Compound	Space group	System	Theory	Cell volume per atom [Å³ per atom]
Sn2In2Cu5	P-3m1, No. 164	at p = 0.5 GPa	PET-OMat-S (machine-learned potential)	19.1
Al6PtCoRu4	P4/mmm, No. 123	biaxially strained by +0.5% in the (001) plane	PET-OMat-S (machine-learned potential)	13.5